According to r2SCAN+rVV10, the reaction O-H* + VO(OiPr)3 → O-V(OH)(OiPr)3* (addition across a double bond) on hydroxylated (101) surface of α-cristobalite SiO$_2$, 4.9 OH nm⁻², all single silanols (lateral cell area of 1.63 nm²) has a zero-point vibrational energy (ZPVE) correction to the barrier height, measured from the adsorbed state of -0.10 eV, a change in the transition-state energy on including ZPE, versus separated reactants of -0.10 eV, a ZPE correction to the adsorption energy of the unreacted adsorbed state of 0.00 eV and a zero-point energy correction to the reaction energy from the separated reactants to the product of 0.02 eV.
At the r2SCAN+rVV10 level, the reaction Si2H5* → SiH(SiH3)* + H* (decomposition of an adsorbed fragment; the group's H moves to a surface Ge atom that is bonded to its site, and its Si atom bonds to a surface Ge atom that is bonded to its site) at neighbouring atoms of two dimers in one row (Ge-Si2H5 and Ge-H) on otherwise bare Ge(001)-(2×1) (lateral cell area of 2.56 nm²) shows a ZPE correction to E$_a$ (initial state of the path as reference) of -0.04 eV.
At the r2SCAN+rVV10 level, the etch step (*Ge)(*Si)GeF2 + HF(g) → (*Ge)GeF3 + *SiH (HF breaking the Ge-Si back bond; once the site has reacted with 1 HF) on (2×1)-reconstructed Si$_{0.5}$Ge$_{0.5}$(100) surface with each dimer atom terminated by one hydrogen atom (at the Ge that loses its 2.39 Å bond, starting from F at 1.75 and 1.77 Å, Si at 2.39 Å and Ge at 2.43 Å, 1.22 nm² surface cell) (remark: one random arrangement of the alloy) shows a ZPE correction to E$_a$ (adsorbed state → TS) of -0.15 eV, a transition-state ZPVE relative to that of the separated reactants of -0.08 eV, a zero-point energy correction to the adsorption energy prior to reaction of 0.07 eV and a ZPE correction to the reaction energy (separated reactants → product) of 0.02 eV.
At the r2SCAN+rVV10 level, the etch step Cl2(g) → Cl (on a further Si) + Cl (on the site's own Si and its neighbour Si), with the surface's Si-Si and Si-Si parted (the first reaction of Cl2 near the Si-Si back bond of (*Si)(*SiH)2SiCl) on Si(110), with one H on each top Si atom (1.25 nm² cell) shows a ZPE correction to E$_a$ (adsorbed state → TS) of -0.01 eV, a transition-state ZPVE relative to that of the separated reactants of 0.00 eV, a zero-point energy correction to the adsorption energy prior to reaction of 0.01 eV and a ZPE correction to the reaction energy (separated reactants → product) of 0.04 eV.